Simulation summary

hybrid DFT (HSE06) predicts that a Na_Li center in LiNbO3-type LiUO3 (1/8 substitution) has a calculated gap between filled and empty levels of 3.447 eV, a net spin moment of the cell of 8 μB and a largest spin moment on one atom of 1.077 μB.
hybrid DFT (HSE06) gives an O_F center (site 2 of 2) in F6 Li1 V1 (C2/m, no. 12) (16.7% O substitution) a calculated gap between filled and empty levels of 2.834 eV, a net spin moment of the cell of 1 μB and a largest spin moment on one atom of 0.894 μB.